| Formula | Space group | Functional | Maximum local magnetic moment [μ_B] | μ0M [T] | Energy advantage of parallel spin alignment over the best alternative arrangement [meV per magnetic atom] |
|---|---|---|---|---|---|
| MnMgS2 | P2221 | r2SCAN | 4.32 | 0.00 | -112 |